First-principles data

formula, space group, lab value, functional, remark, result
CaMo5O8, P2_1/c, -, DFT-HSE06, -, theoretical Eg 0.75 eV
InSiSb, Imm2, -, r2SCAN+rVV10, without scattering by electrons, "a-axis lattice thermal conductivity at 300 K (r2SCAN, phonon BTE) 14.51 W/m-K; b-axis lattice thermal conductivity at 300 K from the Boltzmann transport equation with r2SCAN 8.28 W/m-K; phonon thermal conductivity along the c axis at 300 K from r2SCAN Boltzmann transport calculations 9.91 W/m-K; average lattice thermal conductivity κL at 300 K without isotope scattering (Boltzmann transport equation, r2SCAN) 10.99 W/m-K; maximum directional lattice thermal conductivity at 300 K from the Boltzmann transport equation with r2SCAN 14.51 W/m-K"
ordered ZnSnSb1.5As0.5, C2, -, r2SCAN+rVV10, -, K0 53 GPa
ordered CuBSe0.5S1.5(11-1) slab, C2, -, r2SCAN+rVV10, -, surface energy γ 0.51 J m-2
Ag2SnTe2Se, Cmc2_1, -, DFT-r2SCAN, -, shear modulus 12 GPa; modulus of elasticity 33 GPa
Ag3Pb2Cl7(101) slab, Cm, -, r2SCAN+rVV10, -, surface energy γ 0.36 J m-2
MgHfPd, P4/nmm, -, DFT-r2SCAN, -, K0 92 GPa
rock salt MnO, Fm-3m, thermal conductivity 11 W/(m K) (298 K), r2SCAN+U, without scattering by spins, "lattice thermal conductivity along the a axis at 300 K from the Boltzmann transport equation with r2SCAN+U 14.55 W/m-K; lattice thermal conductivity along the b axis at 300 K (BTE, r2SCAN+U) 14.55 W/m-K; κL along c at 300 K (r2SCAN+U, phonon BTE) 14.55 W/m-K; phonon thermal conductivity κph in the direction where it is highest, from the Boltzmann equation with r2SCAN+U at 300 K 14.55 W/m-K; r2SCAN+U BTE mean phonon thermal conductivity at 300 K neglecting phonon-isotope scattering 14.55 W/m-K"
NaBeSb, P6_3/mmc, -, r2SCAN+rVV10, -, total magnetic moment per atom 0.00 μ_B/atom
calcite-type InBO3, -, -, DFT-r2SCAN, -, maximum directional lattice thermal conductivity at 300 K from the Boltzmann transport equation with r2SCAN 16.72 W/m-K
Rb3Tl3Bi2, Cmcm, -, DFT-r2SCAN, -, calculated density 6.47 g/cm3; energy relative to the most stable decomposition products 6 meV atom⁻¹; cohesive energy Ec 1.97 eV atom⁻¹; density of states at the Fermi energy 0.20 per eV per atom
Zr9W4Fe, P6_3/mmc, -, DFT-r2SCAN, -, calculated density 9.41 g/cm3; energy relative to the most stable decomposition products 72 meV atom⁻¹; cohesive energy Ec 6.27 eV atom⁻¹; density of states at the Fermi energy 0.95 per eV per atom